Formula, Symmetry, Functional, Density [g/cm³], ΔE vs. competing phases [meV atom⁻¹], Energy of cohesion [eV/atom], D(E_F) [per eV per atom]
NiMn2Se4, Fd-3m, DFT-r2SCAN, 5.74, 15, 3.69, 0.48
orthorhombic Cu₅Te₄, Pmm2, DFT-r2SCAN, 6.71, 8, 3.25, 0.37